## O vacancy near the a-Al2O3/ZnO(11-20) interface, 3-coordinated site (all Al) in amorphous Al2O3, 5.3 Å away from interface 2
TASK results
remark: one site in one model; shallow levels aren't counted; a nearby site is lower; a lower state of another sort isn't counted; a lower structure may be missing
defect charge q stable over the whole ZnO bandgap: 2 e